| Crystal | Symmetry | System | Theory | E_vac − E_CBM [eV] |
|---|---|---|---|---|
| gallium niobate (GaNbO4) | I4_1md | (110) surface plane, film thickness 4.6 Å | DFT (r2SCAN) | 4.26 |